Task: estimate the rev-vdW-DF2//r²SCAN+rVV10 result for WCl$_{6}$ adsorbed on the clean m-HfO$_{2}$($\bar{1}$11) surface (0.76 intact molecules per nm²) (remark: not checked against measurements; at best metastable, as a reacted form is lower in r2SCAN+rVV10; a bond of the surface opens).
Answer: adsorption energy (negative if bound) -1.24 eV

Task: estimate the rev-vdW-DF2//r²SCAN+rVV10 result for B$_{2}$H$_{6}$ adsorbed on fluorinated bixbyite In$_{2}$O$_{3}$(111) with 3.4 bridging F per nm² (0.56 intact molecules per nm²) (remark: not checked against measurements; at best metastable, as a reacted form is lower in r2SCAN+rVV10).
Answer: adsorption energy (negative if bound) -0.45 eV